formula  space group  system  theory  remark  E_form [eV]
Ta₄FeCo  #97  neutral Ta on the Fe site, 24-atom host supercell, chemical potentials taken from the elemental phases  DFT-HSE06  doubtful: it includes the strain energy of another functional's geometry  0.93
Ir₂ZnGa  #123  neutral Zn on the Ga site, 32-atom host supercell, chemical potentials taken from the elemental phases  vdW-DF3-opt2  doubtful: it includes the strain energy of another functional's geometry  0.59
NaGeBiTe₃  #156  neutral Bi monovacancy, 24-atom host supercell, chemical potentials taken from the elemental phases  BLYP  doubtful: it includes the strain energy of another functional's geometry  1.80
In6GaSb7  P1  neutral Sb-on-In antisite (site 5 of 6), 28-atom cell, from the pure elements  DFT-HSE06  doubtful: it includes the strain energy of another functional's geometry  1.96
Hf₂Zr₂TaSe₁₀  #164  neutral native Hf interstitial, 45-atom host supercell, chemical potentials taken from the elemental phases  r²SCAN+SOC  doubtful: it includes the strain energy of another functional's geometry  -0.42
La₂Pd₄Al₃Si  #115  neutral Al on the La site, 30-atom host supercell, chemical potentials taken from the elemental phases  r²SCAN+SOC  -  3.17
Ga₅Al₂Sb₇  #1  neutral Sb monovacancy (site 1 of 4), 28-atom host supercell, chemical potentials taken from the elemental phases  SevenNet-0+D3(BJ) (machine-learned potential)  -  2.19
CdHg₃S₂Te₂  #160  neutral Cd monovacancy, 32-atom host supercell, chemical potentials taken from the elemental phases  DFT-HSE06  doubtful: it includes the strain energy of another functional's geometry  2.57
ordered Hg₀.₅Zn₀.₅Se  #115  neutral O at an interstitial site, 32-atom host supercell, chemical potentials taken from the elemental phases  rev-vdW-DF2  doubtful: it includes the strain energy of another functional's geometry  -0.10
ordered In₀.₈₇₅Al₀.₁₂₅As  #160  neutral As monovacancy (site 8 of 8), 48-atom host supercell, chemical potentials taken from the elemental phases  r²SCAN+D3(BJ)-ATM  doubtful: it includes the strain energy of another functional's geometry  3.83
Zr5Sn3C  P63/mcm  neutral Sn-on-Zr antisite (8-fold site), 36-atom cell, from the pure elements  DFT-PBEsol  -  1.41
GaAl₄P₂As₃  #160  neutral As on the Ga site, 70-atom host supercell, chemical potentials taken from the elemental phases  DFT (LDA)  doubtful: it includes the strain energy of another functional's geometry  2.03